When O-site C with added H close to the a-Al2O3/a-InGaZnO4 interface (6.9 Å deep in a-InGaZnO4, measured from interface 1) is calculated with HISS (remark: one site in one model; includes a wider rearrangement of the stack; an unsure charge correction; not checked against measurements), the E_bind of H (isolated-atom reference, positive = stable against loss of the atom), same charge +5 with and without the atom is 3.70 eV.
We ran HISS on the oxygen vacancy with an added hydrogen atom near the interface of Al2O3 deposited on GaN(0001) (interface 1, GaN (0001) (Ga face)/amorphous Al2O3, d = 1.1 Å into the Al2O3) (remark: one site in one model; not checked against measurements) and found that its E_bind of H (isolated-atom reference, positive = stable against loss of the atom), same charge 0 with and without the atom is 2.28 eV.
We ran HISS on O on N's site with added H near the interface of Si3N4 on the polar faces of Al0.25Ga0.75N (4.1 Å from interface 1 on the Al0.25Ga0.75N side, metal-face Al0.25Ga0.75N(0001) in contact with Si3N4) (remark: one site in one model; not checked against measurements) and found that its E_bind of H (isolated-atom reference, positive = stable against loss of the atom), same charge +1 with and without the atom is -0.25 eV.
We ran r²SCAN on O on N's site with added H near the interface of pseudomorphic Al0.25Ga0.75N on GaN(0001) (3.4 Å into the Al0.25Ga0.75N from interface 1, the Ga face, (0001), of GaN against Al0.25Ga0.75N) (remark: one site in one model; its depth differs with its charge; not checked against measurements) and found that its H BE w.r.t. isolated atom (Fermi level at GaN VB maximum, positive = bound) is 2.22 eV and its BE w.r.t. free H atom (positive = bound, midgap EF in GaN) is 1.04 eV.
We ran HISS on P on Si's site with added H near the interface of HfO2/SiO2 on Si(001) (7.2 Å into the silicon from its upper (001) interface with SiO2 (interface 1)) (remark: one site in one model; the passivant doesn't stay bonded at the defect; not checked against measurements) and found that its binding energy relative to an isolated H atom with the Fermi level at the Si valence band maximum (positive = bound) is 1.21 eV, its dissociation energy to release a free H atom with the Fermi level at midgap of Si (positive if bound) is 0.89 eV and its binding energy referenced to a single H atom in vacuum (n-type limit with EF at the Si CBM, positive for exothermic binding) is 1.60 eV.
When near-interfacial V_O defect with one H atom added, a-HfO2 on a-In3GaZn2O8 (0.1 Å deep in a-HfO2, measured from interface 1) is calculated with HSE (remark: one site in one model; the defect moves or rebonds away from this site; a lower structure may be missing; the passivant doesn't stay bonded at the defect; includes a wider rearrangement of the stack; not checked against measurements), the E_bind of H (isolated-atom reference, positive = stable against loss of the atom), same charge +2 with and without the atom is 1.80 eV and the detachment energy of hydrogen as a free atom when the Fermi level lies at the conduction band edge of amorphous In3GaZn2O8 is 2.92 eV.
When O-site C with added H close to the a-SiO2/a-InGaZnO4 interface (4.0 Å deep in a-InGaZnO4, measured from interface 1) is calculated with HSE (remark: one site in one model; includes a wider rearrangement of the stack; an unsure charge correction; the passivant doesn't stay bonded at the defect; its depth differs with its charge; not checked against measurements), the E_bind of H (isolated-atom reference, positive = stable against loss of the atom), same charge +6 with and without the atom is 1.31 eV, the E_bind of H (isolated-atom reference, positive = stable against loss of the atom), same charge +5 with and without the atom is 5.25 eV and the detachment energy of hydrogen as a free atom when the Fermi level lies at the conduction band edge of amorphous InGaZnO4 is 3.10 eV.
When N at the Si site with added H near the SiO2/Si(001) interface, interface structure 3 (in the silicon, 7.3 Å away from interface 1) is calculated with HSE (remark: one site in one model; the passivant doesn't stay bonded at the defect; not checked against measurements), the E_bind of H (isolated-atom reference, positive = stable against loss of the atom), same charge 0 with and without the atom is 2.93 eV, the binding energy relative to an isolated H atom with the Fermi level at the Si valence band maximum (positive = bound) is 2.60 eV, the dissociation energy to release a free H atom with the Fermi level at midgap of Si (positive if bound) is 2.93 eV and the binding energy referenced to a single H atom in vacuum (n-type limit with EF at the Si CBM, positive for exothermic binding) is 2.67 eV.
When phosphorus substituting for silicon with added hydrogen close to the interface between Si3N4 and Si(001) (in the silicon, 1.2 Å away from interface 1) is calculated with HISS (remark: one site in one model; not checked against measurements), the E_bind of H (isolated-atom reference, positive = stable against loss of the atom), same charge +1 with and without the atom is 1.63 eV, the E_bind of H (isolated-atom reference, positive = stable against loss of the atom), same charge 0 with and without the atom is 3.20 eV, the binding energy relative to an isolated H atom with the Fermi level at the Si valence band maximum (positive = bound) is 2.25 eV, the dissociation energy to release a free H atom with the Fermi level at midgap of Si (positive if bound) is 2.22 eV and the binding energy referenced to a single H atom in vacuum (n-type limit with EF at the Si CBM, positive for exothermic binding) is 2.92 eV.
When B_Si–H near the interface of HfO2/SiO2 on Si0.75Ge0.25(001) biaxially strained to Si (distance into Si0.75Ge0.25 from interface 1: 0.0 Å (upper (001) face of Si0.75Ge0.25, SiO2 overlayer)) is calculated with HSE (remark: one site in one model; not checked against measurements), the E_bind of H (isolated-atom reference, positive = stable against loss of the atom), same charge 0 with and without the atom is 3.16 eV, the H BE w.r.t. isolated atom (Fermi level at Si0.75Ge0.25 VB maximum, positive = bound) is 3.16 eV, the BE w.r.t. free H atom (positive = bound, midgap EF in Si0.75Ge0.25) is 3.04 eV and the binding energy with respect to free atomic hydrogen for a Fermi level at the Si0.75Ge0.25 conduction-band edge (positive means favourable) is 2.58 eV.